Calculated properties

RuPtP (F-43m) by DFT-PBEsol → B<sub>0</sub> 262 GPa
In2Ga2PSbN2 (Pm) by DFT-PBEsol → B<sub>0</sub> 83 GPa
TaAgZnIn (P4mm) by hybrid DFT (HSE06) → B<sub>0</sub> 118 GPa
RbCsZn2AsP (C2/m) by DFT-PBEsol → B<sub>0</sub> 36 GPa
Co<sub>3</sub>Zn (P-6m2) by MACE-MPA-0 (machine-learned potential) → B<sub>0</sub> 165 GPa
Ni<sub>8</sub>LiCu<sub>3</sub> (P-3m1) by PET-OMat-S (machine-learned potential) → B<sub>0</sub> 167 GPa
TiNb<sub>2</sub>Si<sub>2</sub>C<sub>5</sub> (R3m) by PET-OMat-S (machine-learned potential) → B<sub>0</sub> 180 GPa
Cd<sub>3</sub>Be<sub>3</sub>S<sub>2</sub>Se<sub>4</sub> (P3m1) by PET-OMat-S (machine-learned potential) → B<sub>0</sub> 56 GPa
LuVN<sub>2</sub> (P6<sub>3</sub>/mmc) by hybrid DFT (HSE06) → B<sub>0</sub> 253 GPa
PbO (P63/mmc) by DFT-PBEsol → B<sub>0</sub> 96 GPa [lab value: PbO (massicot, Pbcm): bulk modulus 23 GPa (compression)]
LaZr5Al4 (P4/mmm) by PET-OMat-S (machine-learned potential) → B<sub>0</sub> 81 GPa
ilmenite-type CuVO3 (R-3) by DFT-PBEsol → B<sub>0</sub> 175 GPa
Zn2SiS4 (Fd-3m) by BEEF-vdW → B<sub>0</sub> 81 GPa
silver sesquioxide (Fdd2) by DFT (r2SCAN) → B<sub>0</sub> 96 GPa
TiNiSi<sub>2</sub> (P4/nmm) by PET-OMat-S (machine-learned potential) → B<sub>0</sub> 136 GPa
ordered WSe<sub>1.5</sub>Te<sub>0.5</sub> (P-6m2) by rVV10 → B<sub>0</sub> 49 GPa